Computed values

1. Sn₂CdMgO₆ in R3: SCAN computed smallest direct gap 2.565 eV
2. In2Ga2Sb3P in R3m, +1% biaxial strain in the (0001) plane: PBEsol+D3(BJ) (remark: doubtful: it includes the strain energy of another functional's geometry) energy relative to the unstrained cell 12.33 meV/atom
3. NbCrLiO₄ in P4₃22: HSE03 largest spin moment on one atom 2.665 μB
4. Al₄PAs₃ in R3m: MACE-MPA-0 (machine-learned potential) lowest optical phonon at the zone centre (negative if imaginary) 63.44 cm⁻¹
5. CuAgCl₂ in P3m1, under biaxial strain of +3.6% in the (0001) plane, other dimensions fixed: MACE-MPA-0+D3(BJ) (machine-learned potential) energy relative to the unstrained cell 10.72 meV/atom, mean in-plane stress, positive in tension 2.052 GPa
6. Al₂GaAs₃ in Imm2, biaxially strained by +1% in the (001) plane: HSE06@PBE computed band gap 1.96 eV
7. CuAu-ordered Ga2AsSb in P-4m2: PET-OMat-S (machine-learned potential) (remark: without LO-TO splitting) highest zone-center phonon frequency 231 cm-1
8. zinc-blende beryllium oxide: GGA-PBEsol energy relative to the wurtzite structure 6.79 meV/atom
9. HgTe in P3221: GGA-PBE (remark: doubtful) lattice constant a 4.740 Å
10. MgSiO₃ (magnesium metasilicate) in R3c: rigid-ion Morse (force field) elastic constant C44 77.30 GPa, Poisson's ratio (Hill average) 0.305, longitudinal speed of sound in a polycrystal 9.422 km/s, transverse speed of sound in a polycrystal 4.990 km/s, elastic Debye temperature 801.4 K; vs experiment: MgSiO3 (bridgmanite, Pnma): longitudinal speed of sound = 10.94 km/s, transverse speed of sound = 6.69 km/s; MgSiO3 (orthorhombic): Poisson's ratio = 0.216 (single crystal, 298 K, Hill average from single-crystal elastic constants, Brillouin scattering); MgSiO3 (phase not stated): Debye temperature = 710 K
11. 24R-silicon carbide in R3m, +0.75% [0001] uniaxial strain: DFT-LDA computed band gap 1.64 eV; vs experiment: unstrained SiC (24R, R3m): band gap = 2.73 eV
12. SrGa2Se4 in Cccm: rSCAN computed band gap 2.21 eV
13. Sn₂Mn₃V₃ in Pm: MACE-MPA-0 (machine-learned potential) lowest optical phonon at the zone centre (negative if imaginary) 68.29 cm⁻¹
14. TiF₂Br₂ in Cmmm, biaxially strained by +2% in the (010) plane: PBE+D3(BJ) volume 25.3 Å³/atom
15. hexagonal close-packed zinc, at 15 gigapascals: SCAN density of states within about 0.2 eV of the Fermi level 0.163 states/eV per atom, mean Fermi velocity 12.37 10⁵ m/s
16. CuSeS in Pca2₁: GGA-PBE volume 18.1 Å³/atom